Simulation summary

* AlScTiZr (P4/nmm): HISS electronic density of states near the Fermi level (within about 0.4 eV) 0.691 states/eV per atom
* Ga9YZr2 (P4/mmm), neutral Zr-site vacancy, 24-atom simulation cell: BEEF-vdW (remark: doubtful) electronic density of states near the Fermi level (within about 0.4 eV) 0.386 states/eV per atom
* Co4VZr (F-43m): r2SCAN meta-GGA electronic density of states near the Fermi level (within about 0.4 eV) 1.023 states/eV per atom, spin polarisation in the vicinity of the Fermi level -23.05 %, maximum spin magnetic moment on a single atom 1.720 μ_B
* HfSe2TaTe2 (Cm): vdW-DF electronic density of states near the Fermi level (within about 0.4 eV) 0.472 states/eV per atom
* GeLa3Pt3 (P-1), neutral La-site vacancy (15-fold site), 28-atom simulation cell: r²SCAN+rVV10 electronic density of states near the Fermi level (within about 0.4 eV) 0.702 states/eV per atom
* Ga2MnO8Sb (Cmmm): MS-PBEl electronic density of states near the Fermi level (within about 0.4 eV) 0.229 states/eV per atom, spin polarisation in the vicinity of the Fermi level 75.03 %, maximum spin magnetic moment on a single atom 2.532 μ_B
* CuRh2Sc4Zn (R-3m), neutral Sc-site vacancy (8-fold site), 32-atom simulation cell: BEEF-vdW electronic density of states near the Fermi level (within about 0.4 eV) 0.706 states/eV per atom
* AgBaPdSn2 (Cmme): HSE06 hybrid DFT electronic density of states near the Fermi level (within about 0.4 eV) 0.422 states/eV per atom
* Zr2Ti3CrN6 (C2/m), neutral Cr-on-Zr antisite, 24-atom cell: r2SCAN meta-GGA electronic density of states near the Fermi level (within about 0.4 eV) 0.402 states/eV per atom, spin polarisation in the vicinity of the Fermi level -5.31 %, total magnetic moment per cell 5.753 μ_B, maximum spin magnetic moment on a single atom 2.495 μ_B
* PtPd (P-6m2), neutral Pd-on-Pt antisite, 36-atom cell: r²SCAN+rVV10 electronic density of states near the Fermi level (within about 0.4 eV) 1.666 states/eV per atom
* AuBi2Y (P4/mmm), Pb incorporated on the Bi sublattice, 1 of 16 replaced: r²SCAN+rVV10+SOC electronic density of states near the Fermi level (within about 0.4 eV) 0.445 states/eV per atom
* CuFe2Ni2Ru (C2): DFT (PBEsol) electronic density of states near the Fermi level (within about 0.4 eV) 1.094 states/eV per atom, spin polarisation in the vicinity of the Fermi level -1.64 %, maximum spin magnetic moment on a single atom 2.377 μ_B, mixing energy relative to Ru3Ni2Cu and Fe3Ni2Cu in the C2 structure -6.470 meV atom⁻¹
* NbV6 (R-3): v2-sregTM electronic density of states near the Fermi level (within about 0.4 eV) 1.546 states/eV per atom
* LaNi6Ge4 (P-6m2): DFT (PBEsol) electronic density of states near the Fermi level (within about 0.4 eV) 0.592 states/eV per atom
* Co5RhRu2 (P3m1), Ni incorporated on the Co sublattice (next to 12 Co), 20% Ni doping: DFT (PBEsol) (remark: doubtful) electronic density of states near the Fermi level (within about 0.4 eV) 1.148 states/eV per atom, spin polarisation in the vicinity of the Fermi level -19.00 %, total magnetic moment per cell 4.967 μ_B, maximum spin magnetic moment on a single atom 1.831 μ_B
* ScNiSn (P-62m), neutral Sn-on-Sc antisite, 27-atom cell: r²SCAN+rVV10 electronic density of states near the Fermi level (within about 0.4 eV) 0.369 states/eV per atom
* B2Ir3Lu (P6/mmm), Sr incorporated on the Lu sublattice, 1 of 6 replaced: AM05 electronic density of states near the Fermi level (within about 0.4 eV) 0.337 states/eV per atom
* 1T-NbSe2 (P-3m1), Y substituting for Nb, 1 in 9: r2SCAN meta-GGA electronic density of states near the Fermi level (within about 0.4 eV) 0.518 states/eV per atom
* IrLaZn (Pnma): rev-vdW-DF2 electronic density of states near the Fermi level (within about 0.4 eV) 0.513 states/eV per atom
* TaNb3As2P2 (Cm): r2SCAN meta-GGA electronic density of states near the Fermi level (within about 0.4 eV) 0.217 states/eV per atom, mixing energy relative to Nb2AsP and Ta2AsP in the Cm structure -2.854 meV atom⁻¹
* Zr2MoB6 (P6/mmm), Hf substituting for Zr, 1 in 12: HISS electronic density of states near the Fermi level (within about 0.4 eV) 0.212 states/eV per atom
* LaI2 (Cm): r²SCAN+D3(BJ) electronic density of states near the Fermi level (within about 0.4 eV) 0.839 states/eV per atom
* Mg3Y2 (P4/mmm): r²SCAN+SOC electronic density of states near the Fermi level (within about 0.4 eV) 0.775 states/eV per atom
* ordered TaNiGe0.5Si0.5 (Pmc21), Ga incorporated on the Si sublattice, 1 of 4 replaced: r²SCAN+SOC electronic density of states near the Fermi level (within about 0.4 eV) 0.558 states/eV per atom
* CN4V2W3 (P3m1), neutral C-site vacancy, 40-atom simulation cell: DFT (PBEsol) (remark: doubtful: the average over energy may be far from the value at the Fermi level itself, and can even change the other way) electronic density of states near the Fermi level (within about 0.4 eV) 0.446 states/eV per atom
* La2Pd4InGe3 (P-4m2), neutral O interstitial, 30-atom cell: r2SCAN meta-GGA electronic density of states near the Fermi level (within about 0.4 eV) 0.477 states/eV per atom
* Si3Y (I4/mmm), W incorporated on the Y sublattice (17-fold site), 1 of 8 replaced: optB88-vdW electronic density of states near the Fermi level (within about 0.4 eV) 0.391 states/eV per atom
* Ca3CrN3 (Cmcm), neutral Cr-site vacancy, 28-atom simulation cell: r2SCAN meta-GGA electronic density of states near the Fermi level (within about 0.4 eV) 0.145 states/eV per atom, total magnetic moment per cell 0.000 μ_B, maximum spin magnetic moment on a single atom 0.000 μ_B
* B2W (R-3m), Ti incorporated on the W sublattice, 12.5% Ti doping: BLYP electronic density of states near the Fermi level (within about 0.4 eV) 0.271 states/eV per atom
* NiAs-type ScTe, Hf incorporated on the Sc sublattice, 1 of 24 replaced: HSE06 hybrid DFT electronic density of states near the Fermi level (within about 0.4 eV) 0.537 states/eV per atom
* D024 Pd3Ti (P63/mmc): WC electronic density of states near the Fermi level (within about 0.4 eV) 0.491 states/eV per atom
* O6Ra2ScW (Fm-3m), Nb incorporated on the W sublattice, 1 of 4 replaced: DFT (PBEsol) electronic density of states near the Fermi level (within about 0.4 eV) 0.237 states/eV per atom